Calculated properties

formula & symmetry & case & method & cleavage energy [J/m^2] \\
\hline
CuTeBr & Fddd & two-dimensional (2D) nanosheet, 2-layer & PBE+D3(BJ) & 0.4 \\